Computed values

compound  symmetry  system  theory  remark  result
gaseous Zr(tBu)(OMe)3  -  name: (tert-butyl)trimethoxozirconium  B2GP-PLYP-D3(BJ)//ωB97X-D3(BJ)  not checked against measurements; the ion is at best metastable  adiabatic electron affinity -0.45 eV; anion vertical detachment energy 0.57 eV
WN  Pm-3m  point defect In_N, chemical potentials bounded by the elemental phases or spontaneous vacancy formation, competing compounds not considered  DFT-r2SCAN  not checked against measurements  solution energy (W-rich, In from bulk In) 4.62 eV; solution energy (N-rich, In from bulk In) 5.57 eV
bond scission in adsorbed CH3N(CH3)CH2C(CH3)O yielding CH3N(CH3)CH2C(CH2)O* + H* on the Ni/Si termination of NiSi(010) (Miller indices for b < a < c)  -  -  rev-vdW-DF2  this method missed its lab check  activation barrier from the adsorbed reactant 1.28 eV; energy of the transition state relative to the gas-phase reactant -1.64 eV
exit-channel complex of the protolysis AlF3(g) + HBr(g) → AlBrF2(g) + HF(g)  -  singlet state  ωB97M-V//ωB97X-D3(BJ)  not checked against measurements  enthalpy at 298 K relative to the separated reactants -37.0 kJ/mol
single Nb atom on freestanding graphene with an alternating N/O-substituted divacancy of 4 rim atoms  -  at the preferred binding site  r2SCAN+rVV10  -  distance from the sheet's mid-plane 0.18 Å; Bader charge of Nb 1.96 e; Hirshfeld moment of Nb 0.89 μB; net spin moment 1 μB; shortest Nb-O distance 1.96 Å; shortest Nb-N distance 2.07 Å
Al(111) clean surface  -  reaction Et* + H* → C2H6 (ligand's removal by adsorbed hydrogen; following C2H6 → Et* + H*), in-plane supercell area 1.10 nm²  rev-vdW-DF2//r2SCAN+rVV10  not checked against measurements  reaction energy (to the separated products) -0.63 eV; reaction energy (to the adsorbed products, before desorption) -0.82 eV; desorption energy of the gaseous product 0.19 eV
tetragonal P4mm PbZr0.5Ti0.5O3(001) ferroelectric capacitor with Pd(001) electrodes under short-circuit boundary conditions  -  16 cation planes thick, ending in (Zr,Ti)O2 below and PbO above, ordered alloy, fcc Pd strained to fit the film, single domain, polarized toward the top interface, planes counted from the interface that the polarization points away from  r2SCAN+rVV10  not checked against measurements  mean cation Bader charge in cation plane 7 2.45 e; mean cation Bader charge in cation plane 8 1.40 e; mean cation Bader charge in cation plane 9 2.45 e; mean cation Bader charge in cation plane 10 1.40 e; mean cation Bader charge in cation plane 11 2.45 e; mean cation Bader charge in cation plane 12 1.40 e
Er-doped polar orthorhombic Hf0.5Zr0.5O2 (Pca2₁) with Er on 6.25% of cation sites and charge-compensating vacancies on 1.56% of O sites  -  epitaxially strained to the (111) plane of the polar phase at -2% biaxial strain, in its own lowest-energy orientation, single Hf15Zr15Er2O63 SQS  DFT-r2SCAN  not checked against measurements  energy relative to the polar Pca21 film -0.6 meV per formula unit